4H-SiC(0001) with bilayer-height steps and H termination away from the reaction site, reaction B(CH3)3(g) → B(CH3)2* + CH3* (dissociative adsorption; B(CH3)2 goes to the C atom and CH3 to the Si atom) at an atom of a step's edge and the lower terrace's nearest (bare C and bare Si), periodic surface cell, 2.62 nm² | HSE06-D3(BJ)//r2SCAN+rVV10 (remark: not checked against measurements) | adsorption energy prior to reaction, negative for binding: -0.44 eV | ΔE_rxn from the separated reactants to the product: -3.08 eV
α-cristobalite SiO2(101) slab bearing 4.9 single silanols (≡Si-OH) per square nanometer of surface, band of the Hf-Cl stretch of Cl bonded to Hf (the higher in wavenumber of 2 such; one mode per cell) at the reacting site after the step Ta-O-H* + HfCl4 → Ta-O-HfCl3* + HCl (earlier: TaCl5 binds at O-H and loses Cl as HCl, then H2O replaces the grafted group's Cl with OH, releasing HCl (four times)), supercell cross-section 1.6 nm² | r2SCAN+rVV10 (remark: the product may have lower forms) | mean bond length ⟨r⟩ of the stretching bonds: 2.318 angstrom | Cartesian IFC between the bonded atoms in the bond direction: 14.8 eV/Å²
cubic NiSi2 (space group Fm-3m, #225), La_Si | r2SCAN (remark: not checked against measurements) | heat of solution of lanthanum (references: bulk La and bulk Si): 3.20 eV
bare β-Si3N4(0001), surface N atom (bonded to 3 Si, and to Al of the adsorbate; 1.5 Å below the adsorbate-free surface's top heavy atom) beside the adsorbed product of the step AlMe2(OiPr) → AlMe(OiPr)* + Me*, coverage 0.67 per nm² | r2SCAN on r2SCAN+rVV10 geometries (remark: the surface is metastable, as it has a lower form; the product may have lower forms) | Q_Bader of N (ground state): -2.33 e | Bader charge of N with the core hole (hole charge included): -1.75 e
amorphous oxide with a metal composition of In:Ga:Zn = 3:2:1, In atom (bonded to 6 O; 3.71 Å from the defect) at interstitial H (charge -1; as H on metal; nearest metals Ga at 1.6 Å, Ga at 2.9 Å, In at 3.0 Å, Zn at 3.5 Å and Ga at 3.5 Å) | LAK on r2SCAN geometries (remark: such values missed their lab check, which had only other elements; a learned potential made the glass; usually not the lowest form at this charge) | ¹¹⁵In quadrupolar coupling constant C_Q: 188 MHz
wurtzite Al0.86Sc0.14N(0001) capacitor with short-circuited Ta(111) electrodes, bcc tantalum constrained to the film's in-plane cell, ordered alloy 8 cationic layers thick with minority cations along zigzag chains, one domain, sharp interfaces | r2SCAN+rVV10 (remark: not checked against measurements; an electrode reconstructed) | zero-field out-of-plane polarisation of the structure at the film centre, referenced to the layered hexagonal structure: 121.5 μC/cm2 | displacement field D in the middle of the film: 121.3 μC/cm2 | relative change in out-of-plane lattice spacing from bulk to film center at the same in-plane lattice: -0.1 %
CH3CH2CHCH2 on the (100) surface of iridium | RPBE//rev-vdW-DF2 (remark: the same calculation in rev-vdW-DF2 missed its lab check on binding energies) | harmonic Gibbs free energy of adsorption at 10 Pa and 200 °C: 0.71 eV | harmonic Gibbs free energy of adsorption at 10 Pa and 300 °C: 0.98 eV | harmonic Gibbs free energy of adsorption at 10 Pa and 400 °C: 1.26 eV
In-Ga-O in the amorphous phase (In:Ga at. ratio 2:1), O atom (bonded to 3 In and 1 Ga; 2.41 Å from the defect) at an O vacancy holding two H (charge 0; as two H on metals; the missing O was bonded to 1 In and 2 Ga; nearest metals Ga at 2.0 Å, Ga at 2.1 Å, In at 2.4 Å, In at 2.9 Å and Ga at 3.6 Å) | LAK on r2SCAN geometries (remark: such values missed their lab check; a learned potential made the glass) | ¹⁷O quadrupolar coupling constant C_Q: -2.24 MHz
cubic BN (space group F-43m, #216), Be_B–Mg_B pair, charge -1, spin 1/2, about Cs symmetry, nucleus: N with 3 B at 1.53 to 1.54 Å and 1 Be at 1.67 Å, 2.42 Å from the atom with the most spin | r2SCAN on HSE06 geometries | ¹⁴N nuclear quadrupole coupling constant: -1.05 MHz | Voronoi spin population of the atom: 0.124 electrons
Al(CH3)F* dissociation to Al(CH3)* + F* at the (111) surface of platinum | optB88-vdW//rev-vdW-DF2 (remark: the same calculation in rev-vdW-DF2 missed its lab check; a bond is so stretched that an adsorbate may be little more than its pieces) | reaction barrier measured from the adsorbed reactant: 2.00 eV
beta-Ga2O3 (space group C2/m, #12), N_O–S_O pair, charge 0, spin 1/2, on the O site with 3 Ga at a mean 1.91 Å and the O site with 3 Ga at a mean 1.87 Å, about C1 symmetry, nucleus: Ga with 1 N at 1.94 Å and 5 O at 1.95 to 2.14 Å, 1.94 Å from the atom with the most spin | PBEsol on HSE06 geometries (remark: this charge is never the stable one; the isotropic part lacks core polarization) | ⁶⁹Ga isotropic hyperfine coupling: -102 MHz | ⁶⁹Ga anisotropic hyperfine parameter b (A∥ = a + 2b): 1.46 MHz
wurtzite CdS, space group P6₃mc (No. 186), doped with Al at 1.39% of the Cd sites (2.8×10^20 cm^-3), periodic dopant array, charge state q = 0, cell fixed to the undoped r2SCAN+rVV10 lattice, no SOC | LAK on r2SCAN geometries (remark: not checked against measurements) | Fermi level position with respect to the conduction band edge (E_F − E_c): 0.621 eV
In-Ga-O in the amorphous phase (In:Ga at. ratio 3:1), O atom (bonded to 1 In and 2 Ga; 2.88 Å from the defect) at an O vacancy (charge +2; the missing O was bonded to 2 In and 1 Ga; nearest metals Ga at 2.3 Å, In at 2.5 Å, In at 2.5 Å, Ga at 2.6 Å and In at 2.9 Å) | HSE06 on r2SCAN geometries (remark: such values missed their lab check; a learned potential made the glass; the sign means little, as η is near 1) | ¹⁷O quadrupolar coupling constant C_Q: 4.53 MHz
fluorinated m-HfO2(-111) slab with F coverage of 18.3 nm⁻², recoil ejection of HfF from the surface, outward normal kick, whole HfF moiety, anchored by 4 Hf-O and 4 Hf-F bonds, Hf 2.02 Å below the highest atom, 1.31 nm² cell, 0 K | RPBE on r2SCAN geometries (remark: not checked against measurements) | neutral HfF removal energy at frozen geometry: 17.39 eV
cubic AlSc (space group Pm-3m, #221), Ge_Al | optB86b-vdW on r2SCAN geometries (remark: not checked against measurements) | heat of solution of germanium (references: bulk Ge and bulk Al): -0.20 eV
B segregated to the coincidence interface between Ru(0001) and TiN(001), most favourable interstitial site, a single solute atom per 1.01 nm², 16:11 in-plane cell ratio, misoriented by 4.3°, TiN strained 3.1%/-0.2% | r2SCAN (remark: not checked against measurements; an idealized interface, with no sites tried inside the TiN) | segregation energy with respect to the interstitial solute in bulk Ru (negative if bound): -1.57 eV
gas-phase formation of Mo(CH2CHCH2)3Cl and Al(CH2CHCH2)Cl2 from Mo(CH2CHCH2)4 and AlCl3 via ligand exchange | ωB97X-D3(BJ) | reaction entropy ΔS_r (298 K, 1 bar): 69.5 J/(mol K) | ZPE correction to ΔH_rxn: -11.0 kJ/mol
solid Fe(C6H6O)(CO)3 (C6H6O has SMILES C=c1ccoc1=C), molecular crystal in the P2/c structure, primitive cell of 4 formula units | rev-vdW-DF2 (remark: this method missed its lab check on differences between like compounds; probably too high, as the crystal has no thermal expansion or disorder) | Δ_subS at 298 K and 1 bar: 203 J/(mol K)
ligand exchange [Ru(OH)4(H2O)2] + C4H6O6 → [Ru(C4H3O6)(OH)(H2O)2] + 3 H2O in water, ligand, in any protonation state: L-tartrate | LC-ωPBE-D3(BJ)/SMD//B3LYP-D4 with no outer waters (remark: not checked against measurements, and ωB97M-V/SMD's mean absolute error on binding constants is 9.3 log units) | log10(K_eq) at T = 25 °C: 14.3
antiferrodistortive TiSrO3, Cr_Ti, spin state with total moment 0 μB for defect charge +2 and 1 μB for defect charge +1 | r2SCAN (remark: the same atoms are lower as another defect; depends on the cell's size; may include a distortion of the host itself; such barriers missed their lab check, and real ones can be far lower) | Marcus barrier height for electron trapping at the defect with charge +2: 0.34 eV | hole capture barrier E_b (classical, CCD, initial charge state q = +1): 0.04 eV | Marcus barrier for hole capture in charge state +1: 0.04 eV
amorphous In-Zn oxide (In:Zn = 2:1), O atom (bonded to 4 In; 2.62 Å from the defect) at interstitial H (charge -1; as H on metal; nearest metals In at 1.8 Å, In at 1.9 Å, In at 3.0 Å, In at 3.4 Å and Zn at 3.7 Å) | HSE06 on r2SCAN geometries (remark: such values missed their lab check; a learned potential made the glass; usually not the lowest form at this charge; includes a lasting rearrangement of the glass) | ¹⁷O quadrupolar coupling constant C_Q: -1.42 MHz
a Si vacancy near the interface of Si2N2O on Si(001), 7.8 Å into the Si from interface 1, at a site bonded to 4 Si | r2SCAN (remark: one site in one model; a nearby site is lower; a lower state of another sort isn't counted; the same calculation in HSE06 missed its lab check) | effective correlation energy U_eff at charge state +1: 0.16 eV | effective correlation energy U_eff at charge state 0: 0.60 eV | effective correlation energy U_eff at charge state -1: 0.27 eV | effective correlation energy U_eff at charge state -2: 0.56 eV
Ti-N bond breaking by aqueous HF etchant on surface-oxidized Ti nitride (surface cluster model Ti(OH)3-NHTi(OH)3), 3 additional explicit water molecules, 1 M etchant, pathway in which the metal first binds the incoming group | ωB97M-V/SMD//B3LYP-D4 (remark: this method missed its lab check; rough, as its top isn't a saddle; the metal has fewer neighbors than in many solids, so may react far more easily than its film; the metal may hold too few waters; ωB97M-V's barriers on metals are below measured ones; forms with a further bridge, which can be much lower, were left out) | continuum solvation contribution to the Gibbs energy of activation at 25 °C: 56.2 kJ/mol | ΔZPE term of the free-energy barrier ΔG‡ at 25 °C: -8.6 kJ/mol | thermal enthalpy correction to ΔG‡ (excluding ZPE) at 25 °C: -0.1 kJ/mol | entropy term (-TΔS) of the free energy barrier at 25 °C: -1.4 kJ/mol
bare β-Mo2N(001), ordered monolayer of the amine C4H11N (R-NH2 → RNH2*, R = butyl), 3.69 molecules per nm², 2 per cell | r2SCAN+rVV10 on rev-vdW-DF2 geometries (remark: not checked against measurements; r2SCAN+rVV10's magnetism here may be an artefact; the uncoated surface has a lower, rebuilt form) | reaction energy per molecule relative to the uncoated surface and gas-phase molecules (negative = favorable): -1.51 eV
hydroxylated α-Al2O3(0001) slab carrying 15.3 bridging OH groups per square nanometer of surface, surface O atom (bonded to H and 2 Al, and to Mg of the adsorbate; 0.1 Å above the adsorbate-free surface's top heavy atom) beside the adsorbed product of the step O-H* + O-Mg(C5H5)* → (O)2Mg* + CpH (earlier: MgCp2 binds at O-H and loses Cp as CpH), adsorption density 0.73 nm⁻² | PBEsol ΔSCF on r2SCAN+rVV10 geometries (remark: its lab check passed, but had no case like this; the product may have lower forms) | BE(O 1s) relative to E_vac of the surface prior to adsorption (single-line experimental calibration): 536.65 eV | oxygen 1s core-electron binding energy shift (ΔCEBE) from the same level in the substrate: 2.31 eV
Ti5Si3 (space group P63/mcm), Be migration by the vacancy mechanism, on Ti's site, paired with a vacancy of Ti, rich limits set by the pure elements or spontaneous vacancies, ignoring other compounds | r2SCAN (remark: this method missed its lab check; an upper bound; diffusion in real samples may be far faster) | diffusion activation energy at the equilibrium vacancy concentration under Ti-rich conditions: 5.30 eV | diffusion activation energy at the equilibrium vacancy concentration under Si-rich conditions: 3.99 eV
polar Pca2_1 HfO2(001) slab between the (110) faces of two molybdenum electrodes shorted together, 8 cation planes thick, bcc Mo strained to fit the film, abrupt single-domain model, polarization counted from cubic fluorite, with 1/2 N added for each outermost cation at its top interface, polarized toward the top interface | LDA on r2SCAN+rVV10 geometries (remark: not checked against measurements) | internal electric field along the film normal (positive along the polarization): -0.1 MV/cm
polar Pca2₁ Hf0.5Zr0.5O2 with cation-site fractions of 3.12% Ge and 3.12% Ce, zero pressure, one Hf15Zr15GeCeO64 SQS | HSE06 | mean static dielectric constant at fixed strain: 23.6 | clamped static relative permittivity along a (long axis): 19.9 | clamped static relative permittivity along b: 25.7 | static dielectric constant parallel to the polarization axis c at constant strain: 25.3
cubic GaAs (space group F-43m, #216), P_As substitutional defect at a 30° Shockley partial with Ga core, Burgers vector 1/6⟨112⟩, line along ⟨110⟩, glide plane (111), core structure: glide set, with its core atoms paired along the line, one defect per 16.0 Å of line | HSE06 on r2SCAN geometries (remark: the same calculation in r2SCAN missed its lab check in Si) | binding energy to the dislocation (positive = attractive) at a Fermi level 0.42 eV above the VBM: 0.10 eV | binding energy to the dislocation (positive = attractive) at a Fermi level 1.27 eV above the VBM: 0.08 eV
gas-phase ligand exchange Mo(CH2CHCH2)Cp(CO)2 + SiH2I2 → MoCpI(CO)2 + SiH2ICH2CHCH2 | ωB97X-D3(BJ) | newly formed Mo–I bond distance in product 1: 2.61 angstrom | Mo–I Mayer bond order in the first product (new bond): 1.13 | net atomic charge of Mo in the first product by Hirshfeld partitioning: 0.35 e | length of the newly formed Si–C bond in the second product: 1.87 angstrom | Mayer bond order of the new Si-C bond in the second product: 1.06 | Si Hirshfeld charge (product 2): 0.29 e
aqueous cleavage of the Si-O bond of Si(CH2CH2CF3)(OH)2-OSiH3 (a cluster model of a low-k film or a silane's monolayer) by water, associative reaction in pure water with 3 more waters included explicitly | r2SCAN-D4/SMD//B3LYP-D4 (remark: this method missed its lab check) | ΔG of the reactant complex vs. separated reactants (25 °C): 5.7 kJ/mol | ΔG_IM relative to the sum of the isolated reactants (adduct intermediate, T = 25 °C): 89.8 kJ/mol | ΔG of the product complex vs. separated reactants (25 °C): 21.1 kJ/mol
reaction RhCp(CO)2* → Rh(CO)2* + (Cp)* on Rh(211) precovered with 1.7 (Cp) per nm², cell cross-section 1.78 nm^2 | r2SCAN+rVV10//rev-vdW-DF2 (remark: the same calculation in rev-vdW-DF2 missed its lab check on clean surfaces' barriers; the layer rearranges into a higher form than its reference, and a lower one may exist; an adsorbate's ring lies on the surface, and has nearly left its metal; the search may have missed a lower arrangement of the layer; the slab's lower magnetic state isn't used) | reaction barrier measured from the adsorbed reactant: 0.49 eV